PBEsol predicts that Ti substituting for Hf (next to 1 C and 5 N) in Hf2ZrCN2 (I4mm) (25% Ti) has a DOS within ~0.4 eV of E$_{F}$ of 0.282 states/eV per atom.

PBE predicts that Mg$_{Al}$ in ordered AlSb$_{0.5}$As$_{0.25}$P$_{0.25}$ (P$\bar{4}$2m, No. 111) (sublattice concentration 1/16) (remark: doubtful) has a substitution energy E$_{sub}$ of 0.3 eV.